Calculated properties

r²SCAN+rVV10 gives the (100) La2Ni3Si2 surface (C2/m, monoclinic) (slab thickness = 9.5 Å) a work function Φ of 2.45 eV. r²SCAN+SOC gives the (110) ScAuAgGa surface (F-43m, cubic) (slab thickness = 4.6 Å) a work function Φ of 4.10 eV.